Mg incorporated on the B sublattice neighboring antisite N on the B sublattice in h-boron nitride in P63/mmc (at the measured lattice, charge +2, spin 1/2, about C1 symmetry, nucleus: B with 3 N at 1.43 to 1.46 Å, 1.43 Å from the atom with the most spin) was studied in HSE06 (remark: in a test radical the isotropic part was over 25% off the all-electron value), where its isotropic ¹¹B hyperfine coupling constant equals -15.0 MHz and its ¹¹B anisotropic hyperfine constant b (A∥ = a + 2b) equals 5.34 MHz.